Q: What does TASK give for ordered Ga₀.₅Al₀.₅P₀.₂₅Sb₀.₇₅ (P1, triclinic) (P1 ordering, 42% unlike pairs)?
A: The electron band mass is 0.18 m0.